Calculations on Sc$_\text{Hf}$-Si$_\text{Hf}$ in m-hafnia with PBE0 (remark: the host may rearrange around Sc_Hf–Si_Hf(+1)) yield a double donor level (+/2+) above E$_v$ of 0.58 eV and a donor level (0/+) above E$_v$ of 0.80 eV.